Simulation summary

When an uncharged 180° domain wall in an SnS-type monolayer of SiSe (wall seeded between two rows, two walls per 10 cells) is calculated with r2SCAN+rVV10 (remark: not checked against measurements; the wall may be at a saddle, and functionals differ widely), the wall line energy γ$_{DW}$ (negative values indicate a preference for stripes) is 203.76 meV/Å, the w$_{DW}$ from the steepest inter-row gradient is 4.5 Å and the maximum polar displacement within a domain as a fraction of the single-domain value is 1.02. We ran RPBE-D3//r2SCAN+rVV10 on OH adsorbed on GaN(0001) with 3/4 of the surface Ga atoms capped by H (coverage 0.95 per nm², reacted: OH2 (with H from the surface, on Ga)) (remark: not checked against measurements; the slab has an unscreened polarization field; other products may be lower) and found that its reactive adsorption energy from the gas (negative if exothermic) is -2.87 eV. When the reaction HCl(g) → HCl(surface, split or whole) on initially bare (110)-oriented InP after a surface uptake of 8.2 × 10¹⁴ HCl/cm² (surface unit cell of 1.47 nm²) is calculated with r2SCAN+rVV10 (remark: this method missed its lab check on metals; a rebuilt layer, which a real surface needn't reach), the incremental reaction energy, averaged from 6.1 per nm² up to this coverage is -0.82 eV. We ran r2SCAN+rVV10//rev-vdW-DF2 on SiHOC(CH$_3$)(CHC(CH$_3$)(O))(ads) → SiOC(CH$_3$)(CHC(CH$_3$)(O))(ads) + H(ads) on Ru(10$\bar{1}$1) (remark: not checked against measurements) and found that its reaction energy with each species adsorbed separately is -0.78 eV. We ran LAK on r2SCAN geometries on a Ga atom (bonded to 4 O; 3.41 Å from the defect) at an O vacancy with one H 2.7 Å away (charge -1; as H on metal; the missing O was bonded to 1 In, 1 Ga and 1 Zn; the metals nearest to the vacant site are In at 1.3 Å, Ga at 1.6 Å, Zn at 2.7 Å, In at 3.1 Å and Ga at 3.4 Å) in a-InGaZnO$_4$ model prepared by cooling at 270 K/ps (remark: such values missed their lab check; a learned potential made the glass; metals trap two of the electrons, and in HSE06 such forms are almost never as stable as charge +1) and found that its ⁷¹Ga QCC (C_Q) is -12.4 MHz. When an ordered monolayer of the alcohol C10H5F17O (R-OH → RO* + H*, R = 1H,1H,2H,2H-perfluorodecyl, H* on a surface anion) on bare (001)-oriented monoclinic HfO$_2$ surface (grafting density 1.9 molecules/nm², 1 per simulation cell) is calculated with r2SCAN+rVV10 on rev-vdW-DF2 geometries (remark: this kind of calculation missed its lab check; such changes were mostly too negative; the surface may rebuild to a lower form; the reference surface relaxed to a lower form), the ΔΦ (vacuum level shift, no band bending) is -0.57 eV. When F trapped at a vacancy of N in Ta$_5$N$_6$ (space group P6$_3$/mcm) (4 Ta and 4 N around the fluorine atom) is calculated with RPBE on rescaled r2SCAN geometries (remark: not checked against measurements; the real crystal is probably full of vacancies, unlike this ideal one), the interstitial F–vacancy binding energy without zero-point correction (positive = attractive) is 2.69 eV and the F–vacancy binding energy (relative to interstitial F, positive for attraction, with r2SCAN ZPE correction) is 2.71 eV. When (0001)-oriented wurtzite Al$_{0.67}$Sc$_{0.33}$N between shorted (110)-oriented tungsten electrodes (8 cation planes thick, ordered alloy with zigzag chains of the rarer cation, bcc W strained to fit the film, abrupt single-domain model, with 2/3 N added for each outermost cation at its top interface, polarized away from the top interface) is calculated with PBEsol on r2SCAN+rVV10 geometries (remark: not checked against measurements; an electrode reconstructed), the out-of-plane electric field E$_z$ inside the film (negative if antiparallel to P) is -2.5 MV/cm. We ran PBEsol ΔSCF on r2SCAN+rVV10 geometries on a surface Si atom (bonded to O and 3 N, and to O of the adsorbate; 2.0 Å below the adsorbate-free surface's top heavy atom) beside intact adsorbed MeCHO on amorphous Si$_2$N$_2$O surface bearing 1.7 NH$_2$, 3.4 OH and 3.4 NH nm⁻² (at a coverage of 0.85/nm²) (remark: its lab check passed, but had no case like this; one small patch, and a learned potential made the glass; the surface is metastable, as it has a lower form; at best metastable, as a reacted form is lower) and found that its binding energy E$_b$ of the silicon 2p3/2 level with respect to the vacuum level of the surface without adsorbates (calibrated to one measured line) is 107.08 eV and its XPS chemical shift of Si 2p3/2 from the substrate component is 0.62 eV. When a lone K atom on free-standing trigonal-prismatic (1H) monolayer MoS$_2$ with two O replacing the stacked S pair of one column (at its landing site) is calculated with r2SCAN+rVV10 (remark: this method missed its lab check), the vertical distance from the sheet midplane is 3.59 Å. When the gas-phase formation of SiH$_2$ClCH$_3$ and CH$_4$ from SiHCl(CH$_3$)$_2$ and H$_2$ by protonolysis is calculated with CCSD(T)//ωB97X-D3(BJ), the reaction enthalpy ΔH$_r$ (298 K) is -6.1 kJ/mol. We ran DFT-r2SCAN on InP (F-43m) with C on 1.56% of the In sites (3.1×10²⁰ cm⁻³) (periodic array of neutral dopants, at the undoped r2SCAN+rVV10 lattice, site symmetry 3m, no spin-orbit coupling) (remark: not checked against measurements; another form is close in energy, and other methods may prefer it) and found that its majority-spin VB edge shift (doped − undoped), lowest split level is -0.090 eV, its majority-spin VB edge spectral weight in the lowest split component is 15 %, its doping-induced valence-band-edge shift ΔE$_v$ for the second-lowest split component (majority spin) is -0.011 eV, its majority-spin spectral weight carried by the second-lowest level arising from the splitting of the valence band maximum (VBM) is 63 %, its energy shift on doping of the third-lowest valence-band-edge state, majority spin is 0.300 eV and its majority-spin weight of the third-lowest level split from the VBM is 15 %. We ran RPBE on r2SCAN geometries on vacancy-mediated Ag diffusion in AuAl$_2$ (space group Fm$\bar{3}$m) (replacing aluminum, with an aluminum-site vacancy as its partner) (remark: not checked against measurements) and found that its solute–vacancy binding energy (positive = attractive) is 0.08 eV. When an O vacancy with added 2 H near the interface of orthorhombic Hf0.5Zr0.5O2(100) on amorphous SiO2 (5.9 Å into the orthorhombic Hf0.5Zr0.5O2 from interface 1) is calculated with DFT-r2SCAN (remark: one site in one model; a metastable level in HSE06; the same calculation in HSE06 missed its lab check), the (+2/+1) charge transition level above the VBM of orthorhombic Hf$_{0.5}$Zr$_{0.5}$O$_2$ is 3.78 eV and the (+1/0) charge transition level above the VBM of orthorhombic Hf$_{0.5}$Zr$_{0.5}$O$_2$ is 1.42 eV. We ran r2SCAN+rVV10//rev-vdW-DF2 on Si$_3$H$_8$* dissociation into SiH$_3$SiHSiH$_3$* and H* on Si-terminated NbSi$_2$(10$\bar{1}$2) with 9.1 preadsorbed Cl atoms per nm² (1.53 nm² surface supercell) (remark: the same calculation in rev-vdW-DF2 missed its lab check on clean surfaces' barriers; the layer has a lower arrangement that the search missed; the barrier may be too high, as the path starts above the reactants' lowest state; the surface itself rearranges; the layer rearranges into a higher form than its reference, and a lower one may exist; the search may have missed a lower arrangement of the layer; may include a further rebuilding of the surface) and found that its transition-state energy referenced to the vapour-phase reactant is 1.67 eV. When the band of the antisymmetric N-C stretch of CH3 bonded to N (mixed with the rock of CH3 bonded to N; 3 modes per cell) at the reacting site after the step Zr-O-H* + Hf(NMe2)4 → Zr-O-Hf(NMe2)3* + HNMe2 (earlier: ZrCl4 binds at O-H and loses Cl as HCl, then H2O replaces the grafted group's Cl with OH, releasing HCl (three times)) on α-cristobalite SiO2(101) with 4.9 single silanols per nm² (1.6 nm² cell) is calculated with r2SCAN+rVV10 (remark: such values missed their lab check in r2SCAN+rVV10; the product may have lower forms), the intensity-weighted ⟨ν̃_harm⟩ is 1161 cm-1. When interstitial H in amorphous In-Nb oxide (In:Nb = 5:1) (mean over sites) is calculated with DD-PBE0 + transition-state theory with r2SCAN prefactors (remark: a learned potential made the glass; not checked against measurements; in r2SCAN it would probably ionise first at some sites), the log10(k/s⁻¹) of the lowest-barrier metal-to-metal H hop at 100 °C, q = -1 is 0.2, the log10(k/s⁻¹) of the lowest-barrier metal-to-metal H hop at 250 °C, q = -1 is 3.8 and the log10(k/s⁻¹) of the lowest-barrier metal-to-metal H hop at 400 °C, q = -1 is 5.8. We ran HSE06-D3(BJ) on r2SCAN+rVV10 geometries on a bilayer of H-MoSTe (S-Mo-Te from the bottom) in AbA CbC stacking (stacking written from the bottom layer up, anion sites capitalized) (remark: not checked against measurements; rough, as the gap is nearly or fully closed; sensitive to the layer spacing, which this method didn't relax) and found that its energy difference ΔE with respect to the AbA BaB stacking order is 32.72 meV per unit cell. We ran PBEsol ΔSCF on r2SCAN+rVV10 geometries on a surface Co atom (bonded to 9 Co, and to 2 F of the adsorbate; 0.1 Å above the adsorbate-free surface's top heavy atom) beside the adsorbed product of the step WF5* → WF4* + F* (earlier: WF6 dissociates at its bond to F) on bare Co(0001) surface (at a coverage of 1.19/nm²) (remark: its lab check passed, but had no case like this; the product may have lower forms; about the mean of a spin-split line) and found that its XPS chemical shift of Co 2p3/2 from the substrate component is -0.15 eV. We ran RPBE//rev-vdW-DF2 on the reaction SiH3I* → SiH3* + I* on Si/Ti-terminated C54-TiSi2(131) (axes a < b < c) (remark: it probably has a faster way to split; no saddle, as the path falls straight to the products) and found that its energy of the highest point on the proposed path relative to the adsorbed reactant is 0.08 eV and its E$_{max}$(proposed path) − E(gas-phase reactant) is -0.72 eV. We ran DFT-PBEsol on Sn-doped m-HfO$_2$ (P21/c), 6.25 cat% Sn (epitaxially strained to the (001) plane of the polar phase at -2% biaxial strain, in its own lowest-energy orientation, single Hf$_{30}$Sn$_2$O$_{64}$ SQS) (remark: not checked against measurements) and found that its ΔE vs. polar Pca21 film is -47.5 meV per formula unit. When a single Al adatom on bare GaAs(110) is calculated with transition-state theory on HSE06//r2SCAN+rVV10 with r2SCAN+rVV10's prefactor (remark: the same calculation in r2SCAN+rVV10 missed its lab check on barriers), the hopping rate per path in the easiest direction at 25 °C is 7.3e+08 s⁻¹, the hopping rate per path in the easiest direction at 100 °C is 4e+09 s⁻¹, the hopping rate per path in the easiest direction at 250 °C is 2.7e+10 s⁻¹ and the hopping rate per path in the easiest direction at 400 °C is 8e+10 s⁻¹. We ran rev-vdW-DF2 on CH4 adsorbed on Ni/Si-terminated NiSi(111) precovered with 5.2 CH3 per nm² (1.16 nm² cell) (remark: this method missed its lab check on clean surfaces) and found that its chemisorption or physisorption energy (negative if bound) is -0.17 eV and its coverage-induced change in adsorption energy from the clean surface (positive if weaker) is -0.01 eV. We ran DFT-r2SCAN on a Ga atom (bonded to 4 O; to 5 O without the defect; 3.92 Å from the defect) at an O vacancy with one H 6.8 Å away (charge +1; as H on metal; the missing O was bonded to 2 In, 1 Ga and 1 Zn; the metals nearest to the vacant site are Zn at 1.9 Å, In at 1.9 Å, Ga at 2.3 Å, In at 2.5 Å and In at 3.4 Å) in a-InGaZnO (In:Ga:Zn = 3:2:1) (remark: not checked against measurements; a learned potential made the glass; includes a lasting rearrangement of the glass; without the cell's charged background, about 0.2 eV higher per unit of positive charge; with the core hole its sign may differ) and found that its initial-state ΔBE(Ga 1s) vs. the Ga mean in the defect-free film is -0.08 eV and its initial-state chemical shift of the Ga 1s XPS binding energy from the same atom's defect-free value is 0.22 eV. When SiH(CH$_3$)$_3$ adsorbed on Si-precovered Mo(110) with 10.7 Si atoms per nm² (1.12 nm² surface supercell) is calculated with r2SCAN+rVV10//rev-vdW-DF2 (remark: the same calculation in rev-vdW-DF2 missed its lab check on clean surfaces), the chemisorption or physisorption energy (negative if bound) is -0.48 eV. We ran HSE06 + transition-state theory with r2SCAN prefactors on interstitial H in amorphous In-Sn oxide (In:Sn = 9:1) (153-atom sample no. 4) (remark: a learned potential made the glass; the activation energy is too high, to judge by measurements on In-Ga-Zn oxides) and found that its log D (base 10, D in cm²/s) for the +1 charge state at 100 °C is -15.5, its log D (base 10, D in cm²/s) for the +1 charge state at 200 °C is -12.8, its log D (base 10, D in cm²/s) for the +1 charge state at 300 °C is -11.0 and its log D (base 10, D in cm²/s) for the +1 charge state at 400 °C is -9.8. We ran LAK on r2SCAN geometries on an H atom (of a hydroxyl; nearest O at 0.982 and 1.89 Å; its O has Ga at 1.87 Å (which has 4 O), Ga at 2.00 Å (5 O)) at interstitial H (charge -1; as a hydroxyl; nearest metals Ga at 2.3 Å, Ga at 2.4 Å, Ga at 2.6 Å, Ga at 3.0 Å and In at 3.3 Å) in indium gallium oxide (amorphous, 1 In per 2 Ga) (remark: such values missed their lab check, which had only other elements; a learned potential made the glass; metals trap two of the electrons, and in HSE06 such forms are almost never as stable as charge +1) and found that its ²H C_Q is 0.240 MHz and its EFG asymmetry parameter η is 0.11. When Ta(CH3)3Cl2 adsorbed on Al-terminated Al3Ta(110) precovered with 5.0 C2H5 per nm² (1.4 nm² cell) is calculated with rev-vdW-DF2, the intra-adsorbate Ta–C bond length is 2.15 Å and the max. Ta-Cl bond length (adsorbate) is 2.33 Å. When a bilayer of GaSe-type Ga2SeTe (Se-Ga-Ga-Te from the bottom) in AbbA CbbC stacking (stacking written from the bottom layer up, anion sites capitalized) is calculated with optB86b-vdW (remark: not checked against measurements; sensitive to the choice of valence shells), the ΔE relative to AbbA BaaB stacking is -4.94 meV per unit cell and the perpendicular distance between facing atomic planes of neighbouring layers is 3.261 Å. When a free-standing 1.09 nm thick (111) film of Nb3Al (space group Pm-3n) (15 atomic layers, both faces Al-terminated) is calculated with DFT-r2SCAN, the optimized spacing between layers 1 and 2, counted from the top surface is 0.653 Å, the optimized spacing between layers 2 and 3, counted from the top surface is 0.767 Å and the optimized spacing between layers 3 and 4, counted from the top surface is 0.572 Å. When the Zn-Zn pair (Zn$_{\mathrm{Al}}$–Zn$_{\mathrm{Al}}$) in alpha-Al$_2$O$_3$ (space group R$\bar{3}$c) (charge +1, spin 3/2, about C1 symmetry, nucleus: Zn with 6 O at 1.92 to 2.08 Å, part of the defect, 1.99 Å from the atom with the most spin) is calculated with DD-PBE0 on HSE06 geometries (remark: the ground state is unsure; the isotropic part lacks core polarization), the isotropic hyperfine coupling constant of ⁶⁷Zn is -38.2 MHz and the axial hyperfine parameter b(⁶⁷Zn) (where A∥ = a + 2b) is -4.49 MHz. We ran LAK with a full core hole on r2SCAN geometries on an O atom (of a hydroxyl; neighbours In at 2.19 Å (which has 6 O), In at 2.32 Å (6 O), In at 2.43 Å (7 O); H at 0.976 Å; 0.98 Å from the defect) at interstitial H (charge +1; as a hydroxyl; nearest metals In at 2.4 Å, In at 2.7 Å, In at 2.7 Å, In at 2.8 Å and In at 2.8 Å) in In$_2$O$_3$ in the amorphous phase (remark: such values missed their lab check; a learned potential made the glass) and found that its O K-edge XANES onset shift (same atom, with defect minus without) is 2.09 eV and its O K-edge absorption centroid shift relative to the same atom without the defect is 1.12 eV.